First-principles data

Sr2Pt (space group Fm-3m) by r2SCAN -> mass density 6.19 g/cm³, energy above the convex hull of competing phases -2 meV per atom, atomization energy per atom 3.80 eV/atom, DOS at E_F 0.10 per eV per atom
Ag2Te (space group P21/m, No. 11) by PBE -> mass density 3.10 g/cm³, energy above the convex hull of competing phases 114 meV per atom, atomization energy per atom 2.43 eV/atom; vs experiment: density 8.5 g/cm³ (monoclinic); Ag2Te (P21/c): cohesive energy 2.82 eV per atom (heats of formation)
ThS3O11 (space group C2, No. 5) by r2SCAN+rVV10 -> mass density 4.29 g/cm³, energy above the convex hull of competing phases 18 meV per atom, atomization energy per atom 5.10 eV/atom
Rb2CuSb (space group Cmcm) by r2SCAN -> mass density 4.07 g/cm³, energy above the convex hull of competing phases 17 meV per atom, atomization energy per atom 2.37 eV/atom
Mn2Tl7F11 (space group C2/m, No. 12) by r2SCAN+U -> mass density 7.87 g/cm³, energy above the convex hull of competing phases 15 meV per atom
Cr2TlO4 (space group Fd-3m, No. 227) by r2SCAN+U -> mass density 7.20 g/cm³, energy above the convex hull of competing phases 139 meV per atom, DOS at E_F 0.13 per eV per atom
FeCaNaH6 (space group F-43m, No. 216) by r2SCAN -> mass density 2.39 g/cm³, energy above the convex hull of competing phases 45 meV per atom, atomization energy per atom 2.77 eV/atom
AlF3 (space group Pm-3m, No. 221) by r2SCAN -> mass density 3.00 g/cm³, energy above the convex hull of competing phases 10 meV per atom, atomization energy per atom 5.42 eV/atom; vs experiment: AlF3 (R-3c): density 3.07 g/cm³ (288 to 298 K), cohesive energy 2067.5 kJ/mol (298.15 K, enthalpy of atomisation at 298 K)
FeMnKO4 (space group P21/m, No. 11) by r2SCAN+U -> mass density 3.77 g/cm³, energy above the convex hull of competing phases 7 meV per atom
ScYO3 (space group R-3, No. 148) by PBE -> mass density 4.56 g/cm³, energy above the convex hull of competing phases 62 meV per atom, atomization energy per atom 7.04 eV/atom; vs experiment: ScYO3 (perovskite, Pnma): density 4.931 g/cm³ (from unit-cell volume)
HfCuRbS3 (space group Cmcm, No. 63) by r2SCAN -> mass density 5.23 g/cm³, energy above the convex hull of competing phases -97 meV per atom, atomization energy per atom 4.79 eV/atom
CdKCs2Cl5 (space group Pmc21, No. 26) by r2SCAN+rVV10 -> mass density 3.25 g/cm³, atomization energy per atom 3.18 eV/atom
Sr6SbAsN2 (space group Fm-3m, No. 225), no spin by r2SCAN+rVV10 -> mass density 4.65 g/cm³, atomization energy per atom 3.85 eV/atom
Cs3IO4 (space group I-43m, No. 217) by r2SCAN -> mass density 4.61 g/cm³, energy above the convex hull of competing phases 316 meV per atom, atomization energy per atom 2.81 eV/atom
ZrLu2O5 (space group Cmcm, No. 63) by r2SCAN -> mass density 7.24 g/cm³, energy above the convex hull of competing phases 37 meV per atom, atomization energy per atom 7.36 eV/atom
Pt2SbTe2 (space group P63/mmc) by r2SCAN -> mass density 10.70 g/cm³, energy above the convex hull of competing phases 33 meV per atom, atomization energy per atom 4.10 eV/atom, DOS at E_F 0.34 per eV per atom
CsCl-type RhTi by r2SCAN -> mass density 8.48 g/cm³, energy above the convex hull of competing phases 46 meV per atom, atomization energy per atom 5.83 eV/atom, DOS at E_F 1.38 per eV per atom; vs experiment: RhTi (phase not stated): density 8.31 g/cm³
Cd3Tl2Te4 (space group Ibam, No. 72) by r2SCAN+rVV10 -> mass density 6.93 g/cm³, energy above the convex hull of competing phases 53 meV per atom, atomization energy per atom 2.48 eV/atom
SnZnSr (space group P63/mmc, No. 194) by r2SCAN -> mass density 5.33 g/cm³, energy above the convex hull of competing phases -50 meV per atom, atomization energy per atom 2.80 eV/atom, DOS at E_F 0.13 per eV per atom
ReCr2VB4 (space group Imm2, No. 44) by PBE -> mass density 8.90 g/cm³, energy above the convex hull of competing phases 22 meV per atom, atomization energy per atom 6.35 eV/atom, DOS at E_F 0.53 per eV per atom
CoBa2Ag2O2Se2 (space group I4/mmm, No. 139) by r2SCAN -> mass density 6.79 g/cm³, atomization energy per atom 4.29 eV/atom
TiCu3S3I (space group R3m, No. 160) by PBE -> mass density 4.21 g/cm³, energy above the convex hull of competing phases -13 meV per atom, atomization energy per atom 3.95 eV/atom
tetragonal AuCsCl3 perovskite (space group I4/mmm, No. 139) by r2SCAN -> mass density 4.74 g/cm³, energy above the convex hull of competing phases -21 meV per atom, atomization energy per atom 2.87 eV/atom
HfMgS2 (space group P63/mmc, No. 194) by r2SCAN -> mass density 6.46 g/cm³, energy above the convex hull of competing phases 150 meV per atom, atomization energy per atom 5.03 eV/atom